First-principles data

With DFT (r2SCAN), we obtain for Ti2NaSbO6 in R3, no. 146 a calculated smallest direct gap of 2.71 eV. Calculations on Ge4SiO4TeSe5 in C222_1, no. 20 with DFT (r2SCAN) yield a net spin moment of 0.00 Bohr magnetons per atom.